Computed values

| compound | system | method | remark | result |
|---|---|---|---|---|
| amorphous gallium-zinc oxide (5:1 Ga:Zn) | O atom (neighbours Ga at 1.90 Å (which has 5 O), Ga at 1.91 Å (4 O), Ga at 1.92 Å (4 O); 2.31 Å from the defect) at interstitial H (charge 0; as H on metal; nearest metals Ga at 2.0 Å, Ga at 2.4 Å, Ga at 2.9 Å, Ga at 3.0 Å and Ga at 3.0 Å) | HSE06 on r2SCAN geometries | a learned potential made the glass; this form is never the stable one in HSE06 | local s spin magnetization inside the PAW sphere 0.008 electrons; p-orbital spin population in the atom's PAW sphere 0.064 electrons |
| amorphous In-Ga-Zn oxide (In:Ga:Zn = 2:3:1) | In atom (neighbours O at 2.11, 2.12, 2.14, 2.21, 2.31 and 2.40 Å; nearest metal Ga at 2.94 Å; 2.97 Å from the defect) at interstitial H (charge 0; as H on metal; nearest metals Zn at 1.9 Å, Zn at 1.9 Å, In at 2.8 Å, In at 3.0 Å and Ga at 3.2 Å) | HSE06 on r2SCAN geometries | a learned potential made the glass; this form is never the stable one in HSE06 | local s spin magnetization inside the PAW sphere -0.001 electrons; p-orbital spin population in the atom's PAW sphere -0.002 electrons; l = 2 spin population in the atom's PAW augmentation sphere 0.000 electrons |
| amorphous In-Ga-Zn-O (In:Ga:Zn = 1:2:1) | Ga atom (neighbours O at 1.82, 1.87 and 1.89 Å; H at 1.58 Å; nearest metal Zn at 2.86 Å; 1.58 Å from the defect) at an O vacancy holding one H (charge 0; as H on metal; the missing O was bonded to 2 Ga and 1 Zn; nearest metals Ga at 1.6 Å, Zn at 2.1 Å, Ga at 2.3 Å, Ga at 3.1 Å and Zn at 3.1 Å) | HSE06 on r2SCAN geometries | a learned potential made the glass; this form is never the stable one in HSE06 | local s spin magnetization inside the PAW sphere 0.003 electrons; p-orbital spin population in the atom's PAW sphere 0.008 electrons; l = 2 spin population in the atom's PAW augmentation sphere 0.001 electrons |
| amorphous In-Ga-Zn-O (In:Ga:Zn = 1:1:2) | Zn atom (neighbours O at 1.86, 1.94 and 2.24 Å; H at 1.69 Å; nearest metal Ga at 2.77 Å; 1.69 Å from the defect) at an O vacancy holding one H (charge 0; as H on metal; the missing O was bonded to 1 In and 3 Zn; nearest metals Zn at 1.7 Å, In at 1.9 Å, Zn at 2.1 Å, Zn at 2.6 Å and Zn at 3.5 Å) | LAK on r2SCAN geometries | a learned potential made the glass; it may ionize in a larger cell; this form is never the stable one in HSE06 | local s spin magnetization inside the PAW sphere -0.006 electrons; p-orbital spin population in the atom's PAW sphere 0.002 electrons; l = 2 spin population in the atom's PAW augmentation sphere 0.021 electrons |
| non-crystalline InGaZnO₄ formed by cooling at 270 kelvin per picosecond | Zn atom (neighbours O at 1.96, 2.02, 2.08 and 2.10 Å; H at 1.97 Å; nearest metal Ga at 3.26 Å; 1.97 Å from the defect) at interstitial H (charge 0; as H on metal; nearest metals Zn at 1.8 Å, Zn at 2.0 Å, In at 2.3 Å, Ga at 2.7 Å and Ga at 3.1 Å) | LAK on r2SCAN geometries | a learned potential made the glass; this form is never the stable one in HSE06 | local s spin magnetization inside the PAW sphere -0.002 electrons; p-orbital spin population in the atom's PAW sphere 0.000 electrons; l = 2 spin population in the atom's PAW augmentation sphere 0.027 electrons |
| amorphous In-Ga-Zn-O (In:Ga:Zn = 1:3:6) | O atom (neighbours Ga at 1.82 Å (which has 4 O), Zn at 1.92 Å (2 O), In at 2.07 Å (5 O); 3.2 Å from the defect) at an O vacancy (charge +1; the missing O was bonded to 1 Ga and 3 Zn; nearest metals Zn at 1.7 Å, Zn at 1.7 Å, Zn at 2.5 Å, Ga at 2.8 Å and Zn at 3.1 Å) | r2SCAN | a learned potential made the glass; this form is never the stable one in HSE06 | local s spin magnetization inside the PAW sphere 0.005 electrons; p-orbital spin population in the atom's PAW sphere 0.038 electrons |
| amorphous In-Zn oxide (In:Zn = 1:5) | Zn atom (neighbours O at 1.94, 1.96, 1.96 and 2.14 Å; nearest metal Zn at 2.82 Å; 1.97 Å from the defect) at an O vacancy (charge +1; the missing O was bonded to 2 In and 2 Zn; nearest metals Zn at 2.0 Å, In at 2.3 Å, Zn at 2.5 Å, In at 2.9 Å and Zn at 3.3 Å) | HSE06 on r2SCAN geometries | a learned potential made the glass; it may ionize in a larger cell; this form is never the stable one in HSE06 | local s spin magnetization inside the PAW sphere 0.014 electrons; p-orbital spin population in the atom's PAW sphere 0.013 electrons; l = 2 spin population in the atom's PAW augmentation sphere 0.006 electrons |
| amorphous In-Ga-Zn-O (In:Ga:Zn = 2:1:2) | Zn atom (neighbours O at 1.91, 1.95, 2.03 and 2.03 Å; H at 1.78 Å; nearest metal In at 2.91 Å; 1.78 Å from the defect) at an O vacancy holding two H (charge +1; as two H on metals; the missing O was bonded to 3 In and 1 Zn; nearest metals In at 2.0 Å, Zn at 2.1 Å, In at 2.3 Å, In at 2.5 Å and Zn at 3.6 Å) | r2SCAN | a learned potential made the glass; the structure isn't a minimum in HSE06; this form is never the stable one in HSE06 | local s spin magnetization inside the PAW sphere -0.012 electrons; p-orbital spin population in the atom's PAW sphere -0.006 electrons; l = 2 spin population in the atom's PAW augmentation sphere 0.082 electrons |
| amorphous indium-zinc oxide (1:1 In:Zn) | O atom (neighbours In at 2.10 Å (which has 5 O), Zn at 2.11 Å (4 O), In at 2.17 Å (6 O), In at 2.25 Å (5 O); 2.44 Å from the defect) at an O vacancy holding two H (charge +1; as two H on metals; the missing O was bonded to 2 In and 1 Zn; nearest metals Zn at 1.8 Å, In at 2.1 Å, In at 2.2 Å, In at 3.2 Å and In at 3.4 Å) | HSE06 on r2SCAN geometries | a learned potential made the glass; the structure isn't a minimum in HSE06; this form is never the stable one in HSE06 | local s spin magnetization inside the PAW sphere 0.003 electrons; p-orbital spin population in the atom's PAW sphere 0.083 electrons |
| amorphous In-Ga-Zn-O (In:Ga:Zn = 1:4:1) | Ga atom (neighbours O at 1.85, 1.87, 1.89, 2.00 and 2.17 Å; nearest metal Ga at 2.92 Å; 4.64 Å from the defect) at an O vacancy (charge +1; the missing O was bonded to 1 In, 2 Ga and 1 Zn; nearest metals Ga at 1.8 Å, In at 2.3 Å, Zn at 2.7 Å, Ga at 2.8 Å and Zn at 3.2 Å) | r2SCAN | a learned potential made the glass; this form is never the stable one in HSE06 | local s spin magnetization inside the PAW sphere 0.007 electrons; p-orbital spin population in the atom's PAW sphere 0.005 electrons; l = 2 spin population in the atom's PAW augmentation sphere 0.001 electrons |
| In₂O₃ in the amorphous phase | O atom (neighbours In at 2.05 Å (which has 4 O), In at 2.16 Å (6 O), In at 2.16 Å (5 O); 3.52 Å from the defect) at an O vacancy (charge +1; the missing O was bonded to 4 In; nearest metals In at 1.9 Å, In at 2.2 Å, In at 2.3 Å, In at 2.6 Å and In at 3.6 Å) | HSE06 on r2SCAN geometries | a learned potential made the glass; it may ionize in a larger cell; this form is never the stable one in HSE06 | local s spin magnetization inside the PAW sphere 0.002 electrons; p-orbital spin population in the atom's PAW sphere 0.042 electrons |
| amorphous indium-gallium oxide (1:5 In:Ga) | O atom (neighbours Ga at 1.85 Å (which has 4 O), Ga at 1.90 Å (4 O), Ga at 1.96 Å (5 O); 2.46 Å from the defect) at an O vacancy holding two H (charge +1; as two H on metals; the missing O was bonded to 1 In and 3 Ga; nearest metals Ga at 2.1 Å, Ga at 2.3 Å, In at 2.3 Å, Ga at 2.9 Å and In at 3.6 Å) | r2SCAN | a learned potential made the glass; the structure isn't a minimum in HSE06; this form is never the stable one in HSE06 | local s spin magnetization inside the PAW sphere 0.003 electrons; p-orbital spin population in the atom's PAW sphere 0.069 electrons |
| amorphous In-Ga-Zn-O (In:Ga:Zn = 2:1:3) | In atom (neighbours O at 2.10, 2.11, 2.12, 2.16 and 2.22 Å; nearest metal Ga at 3.08 Å; 2.45 Å from the defect) at an O vacancy (charge +1; the missing O was bonded to 2 In, 1 Ga and 1 Zn; nearest metals Ga at 1.8 Å, In at 2.3 Å, In at 2.4 Å, Zn at 2.5 Å and Ga at 3.2 Å) | LAK on r2SCAN geometries | a learned potential made the glass; it may ionize in a larger cell; this form is never the stable one in HSE06 | local s spin magnetization inside the PAW sphere 0.007 electrons; p-orbital spin population in the atom's PAW sphere 0.005 electrons; l = 2 spin population in the atom's PAW augmentation sphere 0.004 electrons |
| Ga₂O₃ in the amorphous phase | Ga atom (neighbours O at 1.83, 1.85 and 1.94 Å; nearest metal Ga at 3.06 Å; 1.91 Å from the defect) with the most spin in its sphere at an O vacancy (charge +1; the missing O was bonded to 3 Ga; nearest metals Ga at 1.9 Å, Ga at 2.2 Å, Ga at 2.6 Å, Ga at 2.7 Å and Ga at 2.9 Å) | LAK on r2SCAN geometries | a learned potential made the glass; this form is never the stable one in HSE06 | local s spin magnetization inside the PAW sphere 0.154 electrons; p-orbital spin population in the atom's PAW sphere 0.111 electrons; l = 2 spin population in the atom's PAW augmentation sphere 0.000 electrons |
| amorphous indium-gallium oxide (1:2 In:Ga) | O atom (neighbours Ga at 1.84 Å (which has 5 O), Ga at 1.90 Å (4 O), In at 2.23 Å (3 O); 3.61 Å from the defect) at an O vacancy holding one H (charge 0; as H on metal; the missing O was bonded to 1 In and 3 Ga; nearest metals Ga at 2.1 Å, In at 2.1 Å, Ga at 2.3 Å, Ga at 2.4 Å and Ga at 3.3 Å) | HSE06 on r2SCAN geometries | a learned potential made the glass; this form is never the stable one in HSE06 | local s spin magnetization inside the PAW sphere 0.008 electrons; p-orbital spin population in the atom's PAW sphere 0.041 electrons |
| amorphous In-Ga-Zn-O (In:Ga:Zn = 4:2:3) | In atom (neighbours O at 2.11, 2.14, 2.30, 2.35, 2.39 and 2.56 Å; nearest metal Ga at 3.03 Å; 2.07 Å from the defect) at an O vacancy (charge +1; the missing O was bonded to 2 In and 1 Ga; nearest metals Ga at 1.7 Å, In at 2.0 Å, In at 2.1 Å, In at 3.1 Å and Ga at 3.2 Å) | HSE06 on r2SCAN geometries | a learned potential made the glass; this form is never the stable one in HSE06 | local s spin magnetization inside the PAW sphere 0.040 electrons; p-orbital spin population in the atom's PAW sphere 0.036 electrons; l = 2 spin population in the atom's PAW augmentation sphere 0.009 electrons |
| amorphous In-Ga-Zn oxide (In:Ga:Zn = 1:3:2) | Zn atom (neighbours O at 1.97, 1.97, 2.01 and 2.10 Å; nearest metal Ga at 3.11 Å; 3.7 Å from the defect) at an O vacancy holding one H (charge 0; as H on metal; the missing O was bonded to 2 Ga and 1 Zn; nearest metals Zn at 1.4 Å, Ga at 1.9 Å, Ga at 2.3 Å, Zn at 3.1 Å and Zn at 3.7 Å) | r2SCAN | a learned potential made the glass; this form is never the stable one in HSE06 | local s spin magnetization inside the PAW sphere 0.003 electrons; p-orbital spin population in the atom's PAW sphere 0.004 electrons; l = 2 spin population in the atom's PAW augmentation sphere 0.003 electrons |
| amorphous indium-zinc oxide (1:2 In:Zn) | In atom (neighbours O at 2.09, 2.09, 2.09, 2.16 and 2.29 Å; nearest metal In at 3.22 Å; 3.16 Å from the defect) at an O vacancy holding one H (charge 0; as H on metal; the missing O was bonded to 1 In and 2 Zn; nearest metals Zn at 1.8 Å, Zn at 2.0 Å, In at 2.1 Å, In at 3.2 Å and Zn at 3.3 Å) | LAK on r2SCAN geometries | a learned potential made the glass; it may ionize in a larger cell; this form is never the stable one in HSE06 | local s spin magnetization inside the PAW sphere 0.004 electrons; p-orbital spin population in the atom's PAW sphere 0.002 electrons; l = 2 spin population in the atom's PAW augmentation sphere 0.001 electrons |
| amorphous In-Zn oxide (In:Zn = 1:3) | In atom (neighbours O at 2.14, 2.15, 2.16, 2.18, 2.39 and 2.46 Å; H at 2.13 Å; nearest metal Zn at 2.99 Å; 2.13 Å from the defect) at interstitial H (charge 0; as H on metal; nearest metals Zn at 1.7 Å, Zn at 1.9 Å, In at 2.1 Å, In at 2.7 Å and Zn at 3.1 Å) | HSE06 on r2SCAN geometries | a learned potential made the glass; the structure isn't a minimum in HSE06; this form is never the stable one in HSE06 | local s spin magnetization inside the PAW sphere -0.006 electrons; p-orbital spin population in the atom's PAW sphere 0.002 electrons; l = 2 spin population in the atom's PAW augmentation sphere 0.008 electrons |
| amorphous In-Ga-Zn-O (In:Ga:Zn = 3:2:1) | O atom (neighbours Ga at 1.83 Å (which has 3 O), Zn at 1.98 Å (4 O), In at 2.17 Å (6 O); 3.24 Å from the defect) at an O vacancy (charge +1; the missing O was bonded to 2 In and 2 Ga; nearest metals Ga at 1.8 Å, Ga at 1.9 Å, In at 2.2 Å, In at 2.4 Å and Ga at 3.5 Å) | r2SCAN | a learned potential made the glass; this form is never the stable one in HSE06 | local s spin magnetization inside the PAW sphere 0.004 electrons; p-orbital spin population in the atom's PAW sphere 0.063 electrons |
| amorphous Ga-Zn oxide (Ga:Zn = 1:5) | O atom (neighbours Ga at 1.85 Å (which has 3 O), Zn at 2.01 Å (4 O), Zn at 2.06 Å (4 O), Zn at 2.08 Å (4 O); 2.84 Å from the defect) at an O vacancy (charge +1; the missing O was bonded to 2 Ga and 1 Zn; nearest metals Ga at 1.6 Å, Ga at 1.9 Å, Zn at 2.2 Å, Zn at 3.0 Å and Zn at 3.4 Å) | r2SCAN | a learned potential made the glass; the structure isn't a minimum in HSE06; this form is never the stable one in HSE06 | local s spin magnetization inside the PAW sphere 0.003 electrons; p-orbital spin population in the atom's PAW sphere 0.048 electrons |
| amorphous gallium-zinc oxide (1:1 Ga:Zn) | Ga atom (neighbours O at 1.82, 1.83, 1.92 and 1.92 Å; nearest metal Zn at 2.84 Å; 7.72 Å from the defect) at an O vacancy holding one H (charge 0; as H on metal; the missing O was bonded to 2 Ga and 2 Zn; nearest metals Zn at 1.9 Å, Zn at 2.0 Å, Ga at 2.4 Å, Ga at 2.4 Å and Zn at 3.1 Å) | r2SCAN | a learned potential made the glass; this form is never the stable one in HSE06 | local s spin magnetization inside the PAW sphere 0.003 electrons; p-orbital spin population in the atom's PAW sphere 0.002 electrons; l = 2 spin population in the atom's PAW augmentation sphere 0.000 electrons |
| amorphous In-Ga-Zn oxide (In:Ga:Zn = 10:1:1) | Zn atom (neighbours O at 1.95, 1.98, 2.00 and 2.08 Å; H at 1.75 Å; nearest metal In at 3.07 Å; 1.75 Å from the defect) at interstitial H (charge 0; as H on metal; nearest metals Zn at 1.7 Å, In at 2.2 Å, In at 2.8 Å, In at 3.0 Å and Ga at 3.2 Å) | HSE06 on r2SCAN geometries | a learned potential made the glass; the structure isn't a minimum in HSE06; this form is never the stable one in HSE06 | local s spin magnetization inside the PAW sphere -0.008 electrons; p-orbital spin population in the atom's PAW sphere 0.004 electrons; l = 2 spin population in the atom's PAW augmentation sphere 0.064 electrons |
| amorphous gallium-zinc oxide (2:1 Ga:Zn) | O atom (neighbours Ga at 1.89 Å (which has 3 O), Ga at 1.92 Å (4 O), Ga at 1.92 Å (4 O); 2.55 Å from the defect) at an O vacancy (charge +1; the missing O was bonded to 2 Ga and 1 Zn; nearest metals Ga at 1.4 Å, Ga at 1.8 Å, Zn at 2.6 Å, Ga at 3.5 Å and Zn at 3.6 Å) | HSE06 on r2SCAN geometries | a learned potential made the glass; this form is never the stable one in HSE06 | local s spin magnetization inside the PAW sphere 0.006 electrons; p-orbital spin population in the atom's PAW sphere 0.057 electrons |